Simulation summary

With r2SCAN meta-GGA, we obtain for Na2Nb3O6 (space group P63/mcm) a K0 of 129 GPa.
Calculations on SrHf(BO3)2 (space group #163) with r2SCAN+rVV10 yield a calculated band gap of 5.75 eV.
Calculations on MgHfI3Cl3 (space group #146) with G₀W₀@r2SCAN (with r2SCAN's spin-orbit coupling added) yield a minimum vertical band gap from one-shot GW with spin-orbit coupling of 3.84 eV and a calculated direct QP gap minus fundamental QP gap (G_0W_0, SOC included) of 0.00 eV.
Calculations on V4Ge2C3 (space group #194) with r2SCAN meta-GGA yield a ΔHf of -0.44 eV/atom.
With HSE06 hybrid DFT, we obtain for RbCu3Te2 (space group #164) a calculated band gap of 2.12 eV.
Calculations on the (0001) surface plane of Zr3Sn2C2 (space group #166) (slab: large) with BEEF-vdW, on RPBE's structures yield a BEEF-vdW-computed energy of adsorption for CO of -0.19 eV.
With r2SCAN+rVV10, we obtain for the (001) surface of KW2O4F5 (space group P2/c) an ionization potential (semilocal DFT) of 9.49 eV and an electron affinity at the semilocal level of 6.18 eV.
Calculations on LiBiSc2Mo6O24 (space group #4) with HSE06 hybrid DFT yield a calculated lowest direct bandgap of 2.53 eV.
With r2SCAN meta-GGA, we obtain for the (10-11) surface plane of Ni2ZnGe3 (space group #160) (nonmagnetic calculation) a specific surface energy of 1.19 J m⁻².
Calculations on the (301) surface plane of Nb10ZnAl4 (space group #136) with r2SCAN meta-GGA yield a specific surface energy of 2.49 J m⁻².
Calculations on NiZn2 (space group #189) with r2SCAN meta-GGA yield a density of 8.48 g cm⁻³, an energy above the lowest-energy combination of other phases of 68 meV per atom, an E_coh of 2.68 eV/atom and a density of states at the Fermi level of 0.33 per eV per atom.
Calculations on MoPoO5 (space group #2) with r2SCAN meta-GGA yield a modulus of elasticity in shear of 28 GPa and a Young's modulus of 72 GPa.